PBEsol run on In diffusion along the coincidence interface of Rh(111) with Al-terminated α-Al2O3(0001), matched at 3:1 surface cells, rotated by 30°, Al2O3 strained by -2.2% and -2.2% (remark: the same calculation in r2SCAN missed its lab check; an idealized interface; the cell's two interfaces act on each other across the thin layer) finished: migration barrier of the pair of substitutional In and a vacancy on Rh sites (along [-101]) = 1.90 eV, migration barrier of the pair of substitutional In and a vacancy on Rh sites (along [1-21]) = 1.90 eV